Relaxed structures from a DFT study of As on Ga's site near the interface of pseudomorphic In0.5Ga0.5As on InP(001)

They can include metastable forms and reference structures, such as a clean host or a free molecule. Learned potentials proposed many of the starting structures, and made any amorphous part.

A periodic cell (As57Ga23In72P40, charge +1, net moment 1 μB), relaxed in r2SCAN:
192
Lattice="11.8138 0 0 0 11.8138 0 0 0 35.5036" pbc="T T T"
As 4.372 1.569 0.764
As 10.279 1.569 0.764
As 1.531 4.334 0.764
As 7.438 4.335 0.764
As 4.372 7.476 0.764
As 10.279 7.476 0.764
As 1.531 10.241 0.764
As 7.438 10.241 0.764
Ga 2.951 2.951 2.234
Ga 8.858 2.952 2.234
In 5.905 5.905 2.197
In 11.812 5.905 2.197
Ga 2.951 8.859 2.234
Ga 8.858 8.858 2.234
In 5.904 11.812 2.197
In 11.812 11.812 2.197
As 1.601 1.456 3.68
As 7.507 1.457 3.679
As 4.303 4.447 3.68
As 10.209 4.447 3.68
As 1.6 7.364 3.68
As 7.507 7.363 3.68
As 4.302 10.354 3.68
As 10.21 10.353 3.679
In 5.905 2.952 5.124
In 11.812 2.952 5.123
In 5.905 8.858 5.123
In 11.812 8.858 5.124
Ga 2.952 5.905 5.152
Ga 8.858 5.905 5.154
Ga 2.951 11.812 5.154
Ga 8.858 11.812 5.15
As 4.316 1.478 6.608
As 10.223 1.476 6.605
As 1.587 4.426 6.606
As 7.493 4.426 6.607
As 4.316 7.384 6.606
As 10.224 7.384 6.607
As 1.587 10.333 6.608
As 7.493 10.334 6.605
Ga 8.859 2.95 8.055
Ga 2.951 2.953 8.058
In -0.001 5.905 8.072
In 5.904 5.905 8.072
Ga 2.952 8.857 8.058
Ga 8.858 8.861 8.055
In 5.905 11.812 8.072
In 11.812 11.812 8.072
As 1.594 1.482 9.535
As 7.502 1.481 9.535
As 4.308 4.423 9.536
As 10.216 4.418 9.531
As 1.595 7.387 9.536
As 7.5 7.391 9.532
As 4.309 10.328 9.534
As 10.215 10.329 9.535
In 0 2.954 11.001
In 5.905 2.952 10.998
Ga 2.952 5.905 10.986
Ga 8.858 5.904 10.972
In 5.902 8.856 11.001
In 11.812 8.859 10.998
Ga 2.952 11.812 10.98
Ga 8.859 11.812 10.98
As 4.314 1.464 12.462
As 10.221 1.46 12.465
As 1.587 4.443 12.466
As 7.488 4.452 12.458
As 4.316 7.368 12.466
As 10.229 7.357 12.457
As 1.59 10.347 12.462
As 7.496 10.35 12.465
In 0.02 0.019 13.944
Ga 2.953 2.955 13.896
Ga 8.879 2.981 13.874
Ga 8.838 8.828 13.872
Ga 2.949 8.855 13.896
In 5.883 11.79 13.943
In 0.003 5.905 13.957
In 5.901 5.905 13.957
As 1.61 1.507 15.403
As 7.437 1.581 15.36
As 4.298 4.402 15.395
As 10.208 4.404 15.4
As 1.606 7.408 15.395
As 7.509 7.407 15.4
As 10.278 10.228 15.358
As 4.293 10.303 15.402
As 8.86 -0.001 16.842
Ga 2.952 5.906 16.826
Ga 8.859 5.906 16.834
Ga 2.951 11.812 16.836
In 0.009 2.965 16.88
In 5.867 2.989 16.941
In 0.036 8.822 16.94
In 5.894 8.847 16.878
As 4.352 1.375 18.333
As 1.54 4.528 18.33
As 7.444 4.543 18.333
As 4.363 7.284 18.33
As 10.273 7.268 18.332
As 1.55 10.436 18.333
As 10.287 1.403 18.383
As 7.43 10.411 18.379
In 2.946 2.955 19.901
In 8.818 2.986 19.932
In 8.899 8.828 19.929
In 2.957 8.856 19.901
In 5.882 0.038 19.975
In 0.005 5.899 19.952
In 5.898 5.913 19.951
In 0.021 11.775 19.975
P 1.465 1.502 21.398
P 7.374 1.502 21.417
P 4.433 4.406 21.395
P 10.346 4.407 21.403
P 1.47 7.405 21.395
P 7.371 7.406 21.401
P 4.438 10.31 21.397
P 10.343 10.31 21.417
In 8.858 -0.001 22.882
In 5.895 2.962 22.917
In 11.81 2.95 22.913
In 2.951 5.906 22.865
In 8.858 5.907 22.871
In 0.008 8.85 22.917
In 5.906 8.862 22.913
In 2.952 11.812 22.867
P 4.419 1.467 24.355
P 10.33 1.468 24.36
P 1.481 4.437 24.352
P 7.387 4.439 24.356
P 4.422 7.374 24.352
P 10.329 7.373 24.357
P 1.484 10.344 24.355
P 7.386 10.343 24.359
In 5.903 0 25.842
In 2.949 2.953 25.84
In 8.857 2.953 25.842
In -0.001 5.903 25.841
In 5.904 5.908 25.841
In 2.954 8.858 25.84
In 8.86 8.858 25.842
In 0 11.811 25.842
P 1.473 1.475 27.307
P 7.379 1.476 27.307
P 4.429 4.429 27.305
P 10.337 4.429 27.307
P 1.474 7.382 27.305
P 7.38 7.382 27.307
P 4.429 10.336 27.307
P 10.338 10.335 27.307
In 5.904 2.953 28.788
In 11.811 2.952 28.789
In 2.951 5.905 28.788
In 8.858 5.905 28.789
In -0.001 8.858 28.788
In 5.905 8.859 28.789
In 2.951 11.812 28.79
In 8.858 11.813 28.788
P 4.422 1.484 30.257
P 10.329 1.483 30.257
P 1.481 4.421 30.256
P 7.387 4.421 30.257
P 4.422 7.39 30.256
P 10.33 7.39 30.257
P 1.481 10.327 30.257
P 7.388 10.328 30.257
In 5.905 5.905 31.715
In 11.812 5.905 31.715
In 5.905 11.812 31.715
In 11.812 11.812 31.715
In 2.951 2.952 31.757
In 8.858 2.952 31.757
In 2.952 8.859 31.757
In 8.859 8.859 31.757
P 1.468 1.451 33.209
P 7.375 1.451 33.209
P 4.434 4.452 33.209
P 10.341 4.452 33.209
P 1.469 7.358 33.209
P 7.375 7.358 33.209
P 4.434 10.359 33.209
P 10.341 10.359 33.209
In 5.905 2.952 34.661
In 11.812 2.952 34.661
In 2.951 5.905 34.715
In 8.858 5.905 34.714
In 5.905 8.859 34.661
In 11.812 8.858 34.661
In 2.951 11.812 34.714
In 8.858 11.812 34.715

A periodic cell (As57Ga23In72P40, charge -1, net moment 1 μB), relaxed in r2SCAN:
192
Lattice="11.8138 0 0 0 11.8138 0 0 0 35.5036" pbc="T T T"
As 4.372 1.57 0.763
As 10.281 1.571 0.764
As 1.532 4.336 0.764
As 7.439 4.339 0.762
As 4.374 7.478 0.764
As 10.28 7.475 0.762
As 1.534 10.244 0.762
As 7.439 10.243 0.764
In 0.002 0 2.2
In 5.904 0 2.2
Ga 2.952 2.952 2.236
Ga 8.859 2.956 2.234
In 5.908 5.908 2.201
In 11.812 5.906 2.201
Ga 2.953 8.862 2.236
Ga 8.861 8.858 2.234
As 1.602 1.459 3.679
As 7.505 1.464 3.67
As 4.305 4.446 3.673
As 10.209 4.447 3.68
As 1.601 7.368 3.673
As 7.51 7.366 3.679
As 10.214 10.35 3.67
As 4.303 10.355 3.68
Ga 8.86 0 5.135
In 5.905 2.954 5.129
In 11.812 2.952 5.132
Ga 2.953 5.907 5.146
In 0.001 8.86 5.129
In 5.907 8.861 5.132
Ga 2.953 0 5.16
Ga 8.86 5.907 5.16
As 4.319 1.478 6.606
As 10.219 1.464 6.589
As 1.591 4.434 6.594
As 7.492 4.428 6.605
As 4.315 7.379 6.595
As 10.227 7.386 6.605
As 1.587 10.335 6.606
As 7.5 10.349 6.589
Ga 8.859 2.937 8.05
Ga 8.86 8.876 8.05
In 5.915 0.002 8.078
Ga 2.949 2.959 8.059
In 0.006 5.906 8.08
In 5.9 5.907 8.079
Ga 2.956 8.854 8.059
In 11.804 11.812 8.078
As 1.583 1.492 9.515
As 7.5 1.487 9.54
As 4.306 4.422 9.534
As 10.225 4.396 9.501
As 1.6 7.391 9.534
As 7.494 7.417 9.501
As 4.322 10.322 9.515
As 10.219 10.327 9.54
Ga 2.953 0 10.948
Ga 8.86 5.907 10.906
Ga 8.86 0 11
In 5.897 2.954 11.024
In 11.812 2.951 11.017
Ga 2.953 5.907 11.002
In 0.008 8.859 11.024
In 5.907 8.862 11.017
As 4.283 1.453 12.44
As 7.484 4.515 12.403
As 10.235 7.298 12.403
As 1.622 10.36 12.44
As 10.218 1.468 12.474
As 1.585 4.445 12.474
As 4.32 7.369 12.474
As 7.501 10.345 12.473
Ga 8.849 3.046 13.832
Ga 8.87 8.767 13.831
In 0.032 0 13.941
In 5.873 0 13.94
Ga 2.942 2.943 13.917
Ga 2.963 8.87 13.917
In 0.002 5.904 13.985
In 5.904 5.909 13.985
As 7.402 1.671 15.236
As 10.316 10.142 15.236
As 1.582 1.512 15.426
As 4.297 4.394 15.408
As 10.214 4.391 15.412
As 1.608 7.42 15.408
As 7.506 7.422 15.411
As 4.323 10.301 15.426
As 8.86 0.001 16.52
Ga 2.953 0 16.841
Ga 2.953 5.907 16.829
Ga 8.86 5.907 16.837
In 5.897 2.972 16.935
In 0.009 8.842 16.934
In 11.766 2.917 16.971
In 5.955 8.897 16.97
As 4.382 1.355 18.344
As 1.541 4.525 18.326
As 4.366 7.29 18.326
As 1.524 10.46 18.344
As 10.213 1.371 18.405
As 7.464 4.53 18.352
As 10.256 7.284 18.352
As 7.508 10.444 18.403
In 2.955 2.945 19.887
In 0.003 5.904 19.942
In 5.903 5.911 19.942
In 2.951 8.87 19.887
In 11.799 0.033 19.975
In 8.885 2.982 19.958
In 8.836 8.833 19.958
In 5.921 11.782 19.974
P 1.491 1.503 21.426
P 7.367 1.511 21.423
P 4.435 4.403 21.399
P 1.471 7.412 21.399
P 4.416 10.312 21.425
P 10.354 10.304 21.423
P 10.354 4.448 21.452
P 7.366 7.367 21.451
In 2.953 0.001 22.886
In 8.86 0 22.857
In 0.008 2.958 22.906
In 5.899 2.956 22.912
In 2.953 5.907 22.852
In 8.86 5.908 22.915
In 0.007 8.859 22.912
In 5.898 8.857 22.905
P 4.425 1.472 24.381
P 10.333 1.469 24.361
P 1.488 4.444 24.368
P 7.382 4.426 24.388
P 4.418 7.371 24.368
P 10.338 7.389 24.389
P 1.481 10.343 24.381
P 7.386 10.346 24.361
In 5.912 0 25.839
In 11.808 0.001 25.839
In 8.861 2.942 25.843
In 2.953 2.958 25.843
In 0.004 5.908 25.843
In 5.902 5.907 25.843
In 2.953 8.857 25.842
In 8.858 8.873 25.843
P 1.472 1.478 27.316
P 7.384 1.47 27.325
P 4.429 4.432 27.325
P 10.339 4.428 27.316
P 1.476 7.383 27.324
P 7.38 7.387 27.316
P 4.434 10.336 27.316
P 10.335 10.344 27.325
In 2.953 0 28.785
In 8.86 0 28.8
In -0.001 2.953 28.79
In 5.907 2.953 28.788
In 2.953 5.907 28.796
In 8.86 5.907 28.784
In 5.907 8.861 28.79
In 11.812 8.862 28.788
P 4.423 1.484 30.264
P 10.332 1.487 30.27
P 1.481 4.421 30.267
P 7.39 4.423 30.263
P 4.425 7.393 30.267
P 10.33 7.392 30.263
P 1.482 10.33 30.263
P 7.388 10.327 30.27
In 0.001 0 31.718
In 5.905 0 31.717
In 5.907 5.907 31.716
In 11.812 5.908 31.716
In 2.953 2.953 31.758
In 8.86 2.956 31.759
In 2.953 8.862 31.758
In 8.86 8.859 31.759
P 1.47 1.453 33.213
P 7.376 1.454 33.213
P 4.436 4.454 33.213
P 10.343 4.455 33.213
P 1.47 7.36 33.213
P 7.377 7.359 33.213
P 4.435 10.361 33.213
P 10.343 10.361 33.214
In 2.953 0 34.715
In 8.86 0 34.717
In -0.001 2.954 34.663
In 5.906 2.954 34.664
In 2.953 5.907 34.717
In 8.86 5.907 34.715
In 0 8.86 34.664
In 5.906 8.86 34.663

A periodic cell (As57Ga23In72P40), relaxed in r2SCAN:
192
Lattice="11.8138 0 0 0 11.8138 0 0 0 35.5036" pbc="T T T"
As 4.373 1.569 0.766
As 10.28 1.57 0.765
As 1.531 4.335 0.766
As 7.439 4.336 0.765
As 4.373 7.477 0.765
As 10.279 7.476 0.766
As 1.533 10.242 0.764
As 7.438 10.242 0.766
In 0.004 0.003 2.199
In 5.909 0.002 2.203
Ga 2.955 2.955 2.238
Ga 8.862 2.957 2.236
In 0.002 5.909 2.202
In 5.91 5.91 2.201
Ga 2.955 8.862 2.237
Ga 8.862 8.863 2.238
As 1.605 1.461 3.684
As 7.513 1.464 3.682
As 4.308 4.45 3.682
As 10.214 4.451 3.684
As 1.605 7.369 3.683
As 7.512 7.369 3.684
As 4.307 10.357 3.684
As 10.217 10.358 3.681
In 0.005 2.958 5.132
In 5.913 2.959 5.132
In 0.006 8.867 5.131
In 5.912 8.865 5.134
Ga 2.959 0.005 5.161
Ga 8.871 0.009 5.156
Ga 2.96 5.912 5.158
Ga 8.866 5.913 5.161
As 4.326 1.484 6.612
As 10.234 1.484 6.616
As 1.596 4.434 6.608
As 7.502 4.435 6.614
As 4.324 7.388 6.613
As 10.232 7.392 6.611
As 1.595 10.341 6.613
As 7.507 10.346 6.603
In 0.013 0.009 8.09
In 5.925 0.01 8.078
Ga 2.962 2.963 8.067
Ga 8.87 2.964 8.071
In 0.011 5.914 8.081
In 5.914 5.912 8.088
Ga 2.96 8.866 8.069
Ga 8.87 8.877 8.062
As 1.613 1.495 9.544
As 7.512 1.495 9.544
As 4.316 4.429 9.546
As 10.23 4.436 9.542
As 1.606 7.393 9.543
As 7.509 7.413 9.529
As 4.333 10.335 9.529
As 10.229 10.337 9.545
Ga 2.997 0.017 10.982
Ga 8.877 0.017 10.994
In 0.015 2.966 11.017
In 5.917 2.965 11.02
Ga 2.961 5.912 11.007
Ga 8.878 5.945 10.976
In 0.014 8.866 11.018
In 5.906 8.86 11.02
As 7.49 4.512 12.436
As 1.657 10.339 12.435
As 4.344 1.467 12.491
As 10.236 1.474 12.47
As 1.601 4.452 12.485
As 4.325 7.367 12.488
As 10.238 7.382 12.484
As 7.503 10.359 12.463
Ga 8.852 3.034 13.847
Ga 2.967 2.956 13.925
Ga 8.811 8.837 13.907
Ga 2.977 8.864 13.935
In 0.083 11.809 13.903
In 0.007 5.911 13.984
In 5.915 5.925 14.001
In 5.891 11.755 13.984
As 7.462 1.595 15.338
As 10.28 10.266 15.345
As 1.609 1.521 15.415
As 4.322 4.392 15.423
As 10.221 4.401 15.414
As 1.592 7.432 15.42
As 7.483 7.443 15.45
As 4.326 10.272 15.463
As 9.677 0.772 16.055
Ga 2.968 0.013 16.829
Ga 2.977 5.933 16.842
Ga 8.872 5.923 16.825
In 0.05 3.006 16.959
In 5.872 2.951 16.999
In 11.809 8.834 16.988
In 5.996 8.95 17.061
As 7.618 10.6 18.236
As 7.443 4.556 18.334
As 4.381 7.302 18.33
As 1.56 10.436 18.332
As 4.366 1.324 18.378
As 10.27 1.404 18.372
As 1.584 4.575 18.362
As 10.221 7.287 18.372
In 2.951 2.93 19.902
In 8.768 2.955 19.928
In 11.787 5.908 19.95
In 2.95 8.839 19.907
In 8.725 8.907 19.861
In 5.958 11.671 19.907
In 5.88 5.908 19.958
In 11.801 11.733 19.96
P 1.433 1.484 21.38
P 7.324 1.458 21.399
P 4.422 4.391 21.404
P 10.324 4.383 21.387
P 1.449 7.397 21.403
P 7.357 7.388 21.413
P 4.413 10.298 21.412
P 10.299 10.272 21.395
In 5.888 2.933 22.904
In 11.791 2.936 22.898
In 2.935 5.894 22.857
In 8.843 5.89 22.856
In 5.882 8.84 22.905
In 11.79 8.85 22.901
In 2.928 11.803 22.851
In 8.848 11.807 22.851
P 1.463 4.423 24.348
P 7.374 10.334 24.347
P 4.397 1.455 24.353
P 10.313 1.455 24.356
P 7.374 4.42 24.353
P 4.402 7.358 24.361
P 10.314 7.358 24.353
P 1.462 10.335 24.352
In 2.935 2.943 25.831
In 8.845 2.942 25.832
In 5.893 5.892 25.83
In 11.799 5.894 25.83
In 2.935 8.851 25.829
In 8.843 8.85 25.825
In 5.891 11.8 25.824
In 11.798 11.802 25.832
P 1.46 1.466 27.306
P 7.365 1.464 27.303
P 4.417 4.418 27.305
P 10.325 4.419 27.306
P 1.46 7.372 27.305
P 7.368 7.373 27.303
P 4.417 10.327 27.303
P 10.322 10.325 27.303
In 5.895 2.944 28.78
In 11.802 2.946 28.783
In 2.943 5.899 28.781
In 8.849 5.9 28.781
In 5.895 8.852 28.779
In 11.801 8.852 28.78
In 2.943 11.806 28.781
In 8.847 11.805 28.78
P 4.414 1.477 30.257
P 10.32 1.476 30.256
P 1.473 4.415 30.256
P 7.379 4.414 30.255
P 4.415 7.384 30.256
P 10.321 7.384 30.257
P 1.472 10.321 30.255
P 7.378 10.321 30.256
In 5.9 5.902 31.711
In 11.807 5.902 31.712
In 5.9 11.809 31.712
In 11.806 11.809 31.711
In 2.947 2.949 31.753
In 8.853 2.949 31.752
In 2.946 8.856 31.752
In 8.853 8.856 31.753
P 1.464 1.448 33.209
P 7.371 1.449 33.21
P 4.431 4.45 33.209
P 10.337 4.449 33.209
P 1.465 7.356 33.21
P 7.371 7.356 33.209
P 4.431 10.356 33.209
P 10.337 10.356 33.209
In 2.951 -0.001 34.714
In 8.858 -0.001 34.715
In 5.904 2.952 34.661
In 11.811 2.953 34.66
In 2.951 5.906 34.715
In 8.858 5.906 34.714
In 5.904 8.859 34.661
In 11.811 8.859 34.661

A periodic cell (As57Ga23In72P40, charge -1, net moment 1 μB), relaxed in r2SCAN:
192
Lattice="11.8138 0 0 0 11.8138 0 0 0 35.5036" pbc="T T T"
As 4.371 1.572 0.761
As 10.28 1.573 0.763
As 1.53 4.338 0.763
As 7.438 4.34 0.761
As 4.373 7.479 0.763
As 10.279 7.478 0.761
As 1.532 10.246 0.761
As 7.437 10.245 0.763
In 0.002 0.004 2.2
In 5.904 0.004 2.2
Ga 2.952 2.956 2.236
Ga 8.859 2.96 2.233
In 5.908 5.911 2.201
In 11.812 5.91 2.201
Ga 2.953 8.865 2.235
Ga 8.86 8.862 2.234
As 1.601 1.464 3.68
As 7.504 1.47 3.671
As 4.304 4.451 3.674
As 10.209 4.452 3.679
As 1.6 7.373 3.674
As 7.509 7.372 3.68
As 4.303 10.36 3.679
As 10.213 10.356 3.672
Ga 8.859 0.009 5.138
In 5.905 2.961 5.133
In 11.812 2.959 5.133
Ga 2.953 5.914 5.149
In 0.002 8.867 5.131
In 5.908 8.868 5.133
Ga 2.953 0.006 5.162
Ga 8.86 5.913 5.162
As 4.318 1.486 6.608
As 10.218 1.475 6.592
As 1.589 4.442 6.596
As 7.491 4.437 6.607
As 4.315 7.388 6.597
As 10.227 7.394 6.606
As 1.588 10.343 6.608
As 7.497 10.359 6.59
In 5.913 0.011 8.086
In 11.805 0.007 8.08
Ga 8.857 2.949 8.056
Ga 2.949 2.968 8.062
In 0.006 5.916 8.082
In 5.901 5.918 8.084
Ga 2.958 8.864 8.064
Ga 8.861 8.889 8.05
As 1.582 1.502 9.518
As 7.501 1.496 9.545
As 4.306 4.432 9.535
As 10.222 4.412 9.507
As 1.6 7.401 9.536
As 7.493 7.436 9.503
As 4.319 10.332 9.525
As 10.219 10.338 9.542
Ga 8.856 5.928 10.912
Ga 2.945 0.01 10.96
Ga 8.862 0.01 11.006
In 5.894 2.961 11.029
In 11.81 2.961 11.02
Ga 2.954 5.917 11.003
In 0.006 8.868 11.026
In 5.914 8.882 11.03
As 4.283 1.457 12.445
As 7.481 4.532 12.396
As 10.233 7.316 12.413
As 10.214 1.484 12.48
As 1.586 4.455 12.472
As 4.32 7.383 12.474
As 1.607 10.372 12.453
As 7.508 10.365 12.49
Ga 8.847 3.076 13.834
Ga 2.941 2.95 13.912
Ga 8.885 8.796 13.853
Ga 2.966 8.886 13.919
In 0.024 0.021 13.961
In 5.903 0.043 13.964
In 0.005 5.916 13.984
In 5.906 5.922 13.984
As 7.422 1.718 15.251
As 10.332 10.153 15.287
As 1.588 1.525 15.433
As 4.288 4.409 15.4
As 10.223 4.404 15.411
As 1.615 7.425 15.407
As 7.511 7.431 15.412
As 4.335 10.317 15.418
As 8.544 11.503 16.478
Ga 2.961 0.002 16.837
Ga 2.92 5.881 16.827
Ga 8.862 5.912 16.834
In 5.901 3.006 16.918
In 11.717 2.871 16.978
In 0.043 8.843 16.954
In 5.902 8.846 16.961
As 10.118 1.242 18.272
As 4.395 1.369 18.327
As 1.511 4.486 18.315
As 4.33 7.246 18.334
As 10.274 7.277 18.349
As 7.475 4.536 18.353
As 1.545 10.467 18.355
As 7.42 10.314 18.495
In 11.762 0.057 19.916
In 2.95 2.933 19.878
In 8.915 2.918 19.877
In 0.004 5.879 19.941
In 5.904 5.896 19.942
In 2.949 8.857 19.891
In 8.877 8.786 19.997
In 5.899 11.802 19.986
P 1.474 1.486 21.403
P 7.383 1.507 21.406
P 4.431 4.389 21.394
P 10.341 4.403 21.417
P 1.467 7.395 21.396
P 4.413 10.301 21.426
P 10.368 10.309 21.417
P 7.363 7.345 21.461
In 2.953 5.895 22.848
In 8.859 11.803 22.848
In 0.006 2.945 22.891
In 5.903 2.942 22.898
In 8.86 5.866 22.898
In 0.008 8.849 22.906
In 5.9 8.85 22.906
In 2.936 11.802 22.871
P 4.42 1.458 24.362
P 10.333 1.459 24.354
P 1.484 4.431 24.359
P 7.379 4.407 24.386
P 4.417 7.361 24.363
P 10.332 7.367 24.368
P 1.478 10.331 24.378
P 7.388 10.338 24.358
In 2.953 2.946 25.83
In 8.862 2.928 25.839
In 0.002 5.898 25.833
In 5.902 5.896 25.836
In 2.953 8.847 25.838
In 8.86 8.855 25.83
In 5.906 11.806 25.829
In 11.805 11.806 25.834
P 1.472 1.47 27.309
P 7.38 1.46 27.319
P 4.427 4.422 27.316
P 10.338 4.42 27.31
P 1.473 7.373 27.317
P 7.38 7.377 27.309
P 4.432 10.329 27.311
P 10.333 10.331 27.316
In 0 2.947 28.783
In 5.906 2.946 28.782
In 2.952 5.899 28.788
In 8.86 5.9 28.78
In 5.907 8.854 28.783
In 11.812 8.854 28.782
In 2.952 11.808 28.78
In 8.858 11.804 28.792
P 4.422 1.479 30.259
P 10.33 1.48 30.262
P 1.48 4.416 30.263
P 7.388 4.417 30.258
P 4.423 7.387 30.261
P 10.328 7.386 30.259
P 1.481 10.325 30.259
P 7.386 10.321 30.265
In 5.907 5.903 31.712
In 11.812 5.904 31.713
In 0 11.81 31.713
In 5.905 11.811 31.714
In 2.953 2.949 31.755
In 8.86 2.951 31.754
In 2.953 8.857 31.753
In 8.86 8.855 31.756
P 1.468 1.451 33.21
P 7.376 1.452 33.21
P 4.434 4.452 33.21
P 10.341 4.452 33.209
P 1.469 7.358 33.209
P 7.375 7.357 33.21
P 4.434 10.359 33.21
P 10.342 10.359 33.21
In 2.953 0 34.713
In 8.86 0 34.715
In -0.001 2.953 34.661
In 5.906 2.954 34.661
In 2.953 5.907 34.715
In 8.86 5.907 34.713
In 0 8.86 34.661
In 5.906 8.86 34.661

A periodic cell (As57Ga23In72P40, charge -2), relaxed in r2SCAN:
192
Lattice="11.8138 0 0 0 11.8138 0 0 0 35.5036" pbc="T T T"
As 4.37 1.567 0.76
As 10.28 1.568 0.763
As 1.53 4.335 0.763
As 7.437 4.338 0.76
As 4.373 7.476 0.763
As 10.279 7.472 0.76
As 1.531 10.243 0.761
As 7.437 10.242 0.763
Ga 2.95 2.95 2.236
Ga 8.857 2.955 2.235
In 5.906 5.905 2.206
In 11.809 5.904 2.204
Ga 2.951 8.861 2.237
Ga 8.86 8.855 2.234
In -0.001 11.812 2.204
In 5.901 11.811 2.201
As 1.599 1.458 3.682
As 7.5 1.464 3.67
As 4.301 4.443 3.675
As 10.206 4.444 3.682
As 1.597 7.367 3.675
As 7.508 7.366 3.681
As 10.209 10.346 3.672
As 4.301 10.352 3.681
Ga 8.854 0 5.137
In 11.807 2.95 5.141
In 5.9 2.952 5.138
In 5.903 8.858 5.139
In 11.812 8.859 5.138
Ga 2.95 -0.001 5.165
Ga 2.95 5.906 5.15
Ga 8.856 5.906 5.165
As 4.312 1.477 6.612
As 10.212 1.459 6.59
As 1.585 4.435 6.598
As 7.486 4.429 6.607
As 4.311 7.375 6.599
As 10.222 7.383 6.608
As 1.586 10.334 6.61
As 7.489 10.354 6.591
In 5.904 0.001 8.097
Ga 8.852 2.935 8.055
Ga 2.943 2.961 8.07
In 0.001 5.906 8.091
In 5.895 5.903 8.093
Ga 2.956 8.855 8.069
Ga 8.855 8.882 8.053
In 11.802 11.811 8.085
As 1.572 1.496 9.521
As 7.491 1.49 9.549
As 4.304 4.416 9.546
As 10.216 4.393 9.504
As 1.596 7.393 9.539
As 7.485 7.426 9.502
As 4.305 10.325 9.533
As 10.216 10.325 9.542
Ga 8.851 5.91 10.905
Ga 2.935 0.011 10.974
Ga 8.857 0.003 11.005
In 11.804 2.953 11.032
Ga 2.95 5.908 11.012
In 5.905 8.873 11.034
In 11.812 8.854 11.035
In 5.879 2.936 11.055
As 7.475 4.52 12.396
As 10.23 7.284 12.403
As 4.285 1.421 12.474
As 10.205 1.477 12.486
As 1.585 4.445 12.481
As 4.311 7.379 12.481
As 7.513 10.35 12.48
As 1.581 10.371 12.461
Ga 8.851 3.081 13.846
Ga 8.897 8.78 13.841
Ga 2.944 2.935 13.92
Ga 2.948 8.888 13.922
In 0.002 0.018 13.99
In 5.943 0.005 14.002
In 0.005 5.908 13.993
In 5.902 5.913 13.989
As 7.408 1.739 15.249
As 10.285 10.151 15.297
As 1.569 1.534 15.449
As 4.278 4.411 15.408
As 10.235 4.395 15.428
As 1.599 7.434 15.415
As 7.513 7.423 15.405
As 4.314 10.314 15.418
As 8.329 11.345 16.305
Ga 2.946 0.004 16.835
Ga 2.915 5.892 16.834
Ga 8.86 5.91 16.83
In 5.906 3.024 16.93
In 5.918 8.864 16.94
In 11.686 2.842 17.035
In 0.033 8.869 16.962
As 10.056 1.182 18.241
As 4.393 1.377 18.325
As 1.506 4.488 18.314
As 4.336 7.258 18.325
As 10.277 7.282 18.35
As 7.494 4.537 18.371
As 1.536 10.49 18.374
As 7.42 10.318 18.489
In 11.753 0.137 19.905
In 8.984 2.911 19.861
In 2.959 2.952 19.878
In 0.015 5.892 19.941
In 5.918 5.918 19.932
In 2.961 8.875 19.88
In 5.921 0.015 19.974
In 8.906 8.821 19.99
P 1.496 1.506 21.418
P 7.404 1.53 21.402
P 4.448 4.407 21.393
P 10.353 4.426 21.431
P 1.481 7.413 21.396
P 4.431 10.32 21.417
P 10.395 10.337 21.417
P 7.38 7.373 21.451
In 8.868 0.002 22.838
In 2.964 5.909 22.841
In 2.959 0.004 22.868
In 0.021 2.965 22.892
In 5.92 2.955 22.889
In 8.871 5.894 22.893
In 0.021 8.869 22.9
In 5.912 8.867 22.896
P 4.438 1.475 24.367
P 10.343 1.472 24.353
P 1.498 4.448 24.365
P 7.391 4.425 24.384
P 4.43 7.376 24.36
P 10.346 7.386 24.372
P 1.495 10.346 24.379
P 7.399 10.351 24.358
In 0.002 0.004 25.828
In 5.919 0.005 25.828
In 8.872 2.942 25.833
In 2.965 2.959 25.828
In 0.012 5.912 25.831
In 5.911 5.909 25.831
In 2.965 8.858 25.834
In 8.87 8.87 25.827
P 1.482 1.48 27.309
P 7.392 1.473 27.321
P 4.437 4.434 27.318
P 10.347 4.431 27.31
P 1.484 7.385 27.32
P 7.389 7.388 27.309
P 4.443 10.339 27.312
P 10.343 10.343 27.317
In 2.959 0.001 28.777
In 8.867 0 28.79
In 0.007 2.954 28.78
In 5.914 2.954 28.78
In 2.96 5.908 28.787
In 8.866 5.908 28.777
In 0.005 8.863 28.78
In 5.915 8.862 28.781
P 4.429 1.485 30.259
P 10.338 1.487 30.263
P 1.486 4.422 30.263
P 7.395 4.424 30.259
P 4.431 7.394 30.262
P 10.335 7.392 30.259
P 1.487 10.331 30.259
P 7.394 10.329 30.265
In 0.004 0 31.713
In 5.909 0 31.713
In 0.002 5.907 31.712
In 5.91 5.906 31.712
In 2.956 2.952 31.754
In 8.863 2.954 31.752
In 2.956 8.861 31.752
In 8.864 8.858 31.755
P 1.472 1.453 33.21
P 7.379 1.454 33.21
P 4.437 4.454 33.21
P 10.344 4.453 33.209
P 1.473 7.36 33.209
P 7.379 7.359 33.21
P 4.437 10.36 33.209
P 10.345 10.36 33.21
In -0.001 2.952 34.662
In 5.906 2.951 34.663
In 2.953 5.905 34.716
In 8.861 5.905 34.712
In 0 8.858 34.663
In 5.907 8.859 34.662
In 2.953 11.812 34.713
In 8.86 11.812 34.716
